Within LAK, Ti3MoIrCu5 in Amm2 (at 8 GPa) is found to have a DOS within ~0.2 eV of EF of 0.621 states/eV per atom.
Within RPBE, IrCoSi4 in R-3m is found to have a DOS within ~0.2 eV of EF of 0.344 states/eV per atom.
Experiment gives Au (Fm-3m) a shear modulus of 28 GPa (hard), a Young's modulus of 78 GPa (isotropic), a C11 of 186 GPa (fcc) and a C12 of 157 GPa (fcc). Au in Fm-3m was studied in revPBE, where its DOS within ~0.2 eV of EF equals 0.297 states/eV per atom, its mean Fermi speed equals 13.20 10⁵ m/s, its Hill shear modulus equals 17.46 GPa, its VRH Young's modulus equals 50.06 GPa, its C11 equals 138.9 GPa and its C12 equals 118.2 GPa.
Within PBE, CrZr2N3 in I4/mmm is found to have a DOS within ~0.2 eV of EF of 0.330 states/eV per atom, a spin polarization near the Fermi level of 2.90 %, a largest local spin magnetic moment μ_spin of 2.726 Bohr magnetons, a Drude ħω_p (rms average over x, y and z) of 5.978 eV, a ħω_p,ab of 6.825 eV and a ħω_p,c of 3.749 eV.
BaCd in Pm-3m was studied in r2SCAN, where its DOS within ~0.2 eV of EF equals 0.726 states/eV per atom and its mean Fermi speed equals 6.290 10⁵ m/s.
GeZrSnS6 in P3m1 (on the lattice of HfZrSnS6) was studied in rev-vdW-DF2, where its DOS within ~0.2 eV of EF equals 0.525 states/eV per atom.
Li4CaCdGe2 in R-3m (+2% biaxial strain in the (0001) plane, other dimensions held) was studied in PBEsol, where its DOS within ~0.2 eV of EF equals 0.258 states/eV per atom.
CaCu2PbSe4 in I-4 was studied in PBE+D3 (remark: doubtful), where its DOS within ~0.2 eV of EF equals 0.352 states/eV per atom.
CSi7 in Pm (-4.5% uniaxial strain along [100], other dimensions held) was studied in PBE, where its DOS within ~0.2 eV of EF equals 0.093 states/eV per atom, its energy relative to the unstrained structure equals 29.59 meV atom⁻¹ and its applied uniaxial stress (σ > 0 for tension) equals -12.09 GPa.
Ru2Br3I3 in Amm2 (+2.4% biaxial strain in the (100) plane, other dimensions held) was studied in rev-vdW-DF2, where its DOS within ~0.2 eV of EF equals 0.797 states/eV per atom.
SnPtSe4 in P-3m1 was studied in optB88-vdW, where its DOS within ~0.2 eV of EF equals 0.148 states/eV per atom.
Within LDA, Ti4VCN4 in Immm (-1% biaxial strain in the (001) plane) is found to have a DOS within ~0.2 eV of EF of 0.450 states/eV per atom.
ReSTe in P-6m2 (at 4 GPa) was studied in PBE, where its DOS within ~0.2 eV of EF equals 0.710 states/eV per atom, its spin polarization near the Fermi level equals 17.13 % and its largest local spin magnetic moment μ_spin equals 0.510 Bohr magnetons.
TaCu in P-6m2 was studied in LDA, where its DOS within ~0.2 eV of EF equals 0.625 states/eV per atom and its mean Fermi speed equals 5.097 10⁵ m/s.
Within LAK, TiCo2Al2 in I4/mmm (+2% biaxial strain in the (001) plane) is found to have a DOS within ~0.2 eV of EF of 0.834 states/eV per atom, a spin polarization near the Fermi level of -47.57 % and a largest local spin magnetic moment μ_spin of 1.816 Bohr magnetons.
TiTaAl4 in Amm2 was studied in LDA, where its DOS within ~0.2 eV of EF equals 0.589 states/eV per atom.
HfNb2MoN4 in P2/m was studied in LAK, where its DOS within ~0.2 eV of EF equals 0.245 states/eV per atom.
Within PBE+D3(BJ), AlB2N2P in Imm2 (-3.6% biaxial strain in the (001) plane, other dimensions held) is found to have a DOS within ~0.2 eV of EF of 0.096 states/eV per atom.
Sn2S2SeTe in P3m1 was studied in LDA, where its DOS within ~0.2 eV of EF equals 0.246 states/eV per atom.
L12 Ni3Ge (at 6 GPa) was studied in PBE (remark: doubtful), where its DOS within ~0.2 eV of EF equals 0.467 states/eV per atom.
A 2D slab of ordered W0.5Mo0.5Te2 was studied in PBE, where its DOS within ~0.2 eV of EF equals 0.194 states/eV per atom.
Within LDA (VWN), As in Pm-3m (remark: doubtful) is found to have a DOS within ~0.2 eV of EF of 0.406 states/eV per atom.
Within PBE, Pt3NiAl4 in R3 (-0.5% biaxial strain in the (0001) plane) is found to have a DOS within ~0.2 eV of EF of 0.188 states/eV per atom.
rutile TaO2 was studied in WC, where its DOS within ~0.2 eV of EF equals 0.382 states/eV per atom.